DFT results

| Compound | Space group | Case | Functional | Remark | Result | observed |
|---|---|---|---|---|---|---|
| monoclinic Rh₄In₃Al | P2/m | - | r2SCAN | - | mean atomic volume 15.7 Å3/atom | - |
| monoclinic SrPb₂In₂O₈ | P2₁/m | - | r2SCAN | - | theoretical E_gap 0.54 eV | - |
| triclinic K₂PbSnBr₂Cl₄ (011̄) surface | P1 | - | r²SCAN+rVV10 | perhaps lowered by a distortion | specific surface energy 0.28 J m⁻² | - |
| trigonal TaRu₈Rh₁₉ | P3m1 | - | r2SCAN | - | bulk modulus K 295 GPa | - |
| orthorhombic Li₃Mn₂N₂ | Pmma | - | r2SCAN | - | magnetic moment per atom 0.00 μ_B/atom | - |
| monoclinic KBa₇Bi₂SbTe₃ | P2₁/m | - | HSE06 | - | theoretical E_gap 1.59 eV | - |
| orthorhombic TiRu₄Ga₅ | Cmmm | - | r2SCAN | - | bulk modulus K 197 GPa | - |
| triclinic Na₂MoO₄ (011̄) surface | P1̄ | - | r2SCAN | - | specific surface energy 0.40 J m⁻² | - |
| Ta5N6 | C2/m | (131) surface | r2SCAN | - | specific surface energy 1.39 J m⁻² | - |
| orthorhombic RaRhCu | Imma | - | PBEsol | - | mean atomic volume 20.1 Å3/atom | - |
| monoclinic Sr₂YTaO₆ | P2₁/c | - | r2SCAN | - | static dielectric constant ε0 26.4 | Sr(Y0.5Ta0.5)O3 (alloy, perovskite): static permittivity = 28 (ceramic, microwave frequency) |
| rhombohedral Zr₃Sn₂N₂ (0001) surface | R3̄m | slab: large | r2SCAN | - | r2SCAN-calculated hydrogen adsorption energy ΔE_H 0.01 eV | - |
| tetragonal Er₅Pd₂Cu₂ | I4/mmm | - | r2SCAN | - | density 10.09 g/cm³; energy relative to competing phases 35 meV per atom; electronic DOS g(EF) 0.69 per eV per atom | - |
| triclinic CdMn₁₂Al₇Si₁₁O₄₄(AsO₄) | P1 | - | r²SCAN+U | - | density 4.36 g/cm³; energy relative to competing phases 24 meV per atom | - |
| orthorhombic NbSi₂ | Cmcm | - | r2SCAN | - | density 5.50 g/cm³; cohesive energy (E_coh) 5.65 eV/atom; electronic DOS g(EF) 0.384 per eV per atom | NbSi2 (P6222): density = 5.7 g/cm³ (X-ray) |
| triclinic K₂NaSrCaY₃Mn₄O₁₆ | P1̄ | - | r2SCAN | - | energy relative to competing phases 35 meV per atom | - |
| orthorhombic InAlF₄ | Pnma | - | DD-r²SCANH with spin-orbit coupling | - | theoretical E_gap 4.05 eV | - |
| monoclinic Zn₃WO₆ | C2/c | - | r²SCAN+rVV10 | - | magnetic moment per atom 0.00 μ_B/atom | - |
| tetragonal CaLaAlO₄ | I4mm | - | r2SCAN | - | G-modulus 90 GPa; Young's modulus 230 GPa | - |
| triclinic Ni₂Pt₃ (001) surface | P1̄ | slab: large | r2SCAN | - | r2SCAN-calculated hydrogen adsorption energy ΔE_H -0.30 eV; r2SCAN-calculated sulfur adsorption energy ΔE_S -0.84 eV; r2SCAN adsorption energy of H relative to that of S 0.54 eV | - |
| hexagonal FeAl₂Si | P6₃/mmc | - | r2SCAN | - | density 4.36 g/cm³; energy relative to competing phases -1 meV per atom; cohesive energy (E_coh) 4.37 eV/atom; electronic DOS g(EF) 0.31 per eV per atom | - |
| rhombohedral Y₆WO₁₂ | R3̄ | - | r2SCAN | - | theoretical smallest direct band-gap energy Eg,dir 3.55 eV | - |
| monoclinic NaLiBe₃O₄ | C2/m | - | r2SCAN | - | density 2.48 g/cm³; energy relative to competing phases 114 meV per atom; cohesive energy (E_coh) 5.30 eV/atom | - |
| CrAs2 | C2/m | no spin | r2SCAN | - | bulk modulus K 138 GPa | - |